First-principles data

| compound | space group | case | functional | density of states within about 0.2 eV of the Fermi energy [states/eV per atom] |
|---|---|---|---|---|
| Ti4MoN4 | I4/m | (100) surface, 13.2 Å film | DFT (r2SCAN) | 0.439 |